Calculated properties

We ran PBEsol on Co$_3$Si$_4$W (R3, No. 146) and found that its formation energy is -0.5 eV/atom.
When Ba2Sr2CuPdO4Se2 (I-4m2) is calculated with LDA (remark: doubtful: it includes the strain energy of another functional's geometry), the formation energy is -2.0 eV/atom.
We ran r²SCAN on AgCu$_2$Sn (Amm2, No. 38) and found that its formation energy is 0.1 eV/atom.
We ran SCAN on ordered Hg$_{0.5}$Zn$_{0.5}$Te (Pmc2$_1$, No. 26) (remark: doubtful: it includes the strain energy of another functional's geometry) and found that its formation energy is -0.3 eV/atom.
We ran LDA on ordered In$_{0.5}$Ga$_{0.25}$Al$_{0.25}$Sb (P-4m2, No. 115) and found that its formation energy is -0.1 eV/atom.
We ran r2SCAN+SOC on AlMgPt$_2$Sr (I-4m2, No. 119) and found that its formation energy is -0.9 eV/atom.
When Sr$_2$Zn (I4/mmm, No. 139) is calculated with r2SCAN+SOC, the formation energy is -0.1 eV/atom.
When La2Cu3Si (Pmm2) is calculated with N12, the formation energy is -0.4 eV/atom.